Calculated properties

With DFT (r2SCAN), we obtain for monoclinic Ti6N5 in #12 a shortest Ti–N distance of 2.01 angstrom. With DFT (r2SCAN), we obtain for the (21-31) surface of Sr6Rh5O15 in R32 (ending in O (out of RhO2) over Sr (out of SrO), half a plane of O, Rh, SrO, RhO, 2 O and RhO2, from the bulk band edges) an electron affinity (EA) of 3.72 eV. With r2SCAN+rVV10, we obtain for orthorhombic HgAgSBr in #51 a computed direct band gap of 1.93 eV and a computed fundamental gap including spin–orbit effects of 1.60 eV. Calculations on a (001) slab of tetragonal ZnCd3Te4 in #121 (a half layer of Cd termination above 2 Te) with r2SCAN+rVV10 yield a direction-averaged surface stress (tensile positive) of 0.2 N/m. Calculations on a (110) slab of tetragonal SnMgNd in #139 (NdSn termination above Mg and, on the other side, Mg termination above NdSn) with DFT (r2SCAN) yield an average surface energy of 0.96 J/m² and a tensile surface stress averaged over both faces and all in-plane directions of 0.6 N/m. With r2SCAN with HSE06 band edges, we obtain for H in an interstitial position in orthorhombic MgTe2O5 in #60 (in the growth limit that most favours this defect) (remark: further charges may be stable) a defect formation energy at the valence band maximum (q = +1) of -0.57 eV and a defect formation energy at the valence band maximum (q = -1) of 3.50 eV. With r2SCAN with HSE06 band edges, we obtain for Cu replacing Mg in orthorhombic Mg2PN3 in #36 a zero-phonon transition energy for electron capture by the q = 0 defect of 3.27 eV, a lattice reorganization energy λ (e⁻ capture, initial q = 0) of 0.73 eV, an average phonon energy ⟨ħω⟩ for electron trapping at a defect of charge 0 of 72 meV, a Huang–Rhys factor (lower bound) for electron capture in the 0 charge state of 10.2, a classical electron capture barrier for charge state 0 of 2.22 eV and a PL peak position for radiative electron capture by the 0 charge state of 2.55 eV. Calculations on Sn replacing In in orthorhombic InCa3P3 in #62 with r2SCAN with HSE06 band edges yield an unpaired-spin count for q = +1 of 0.00, an unpaired-spin count for q = 0 of 1 and an unpaired-spin count for q = -1 of 0.00.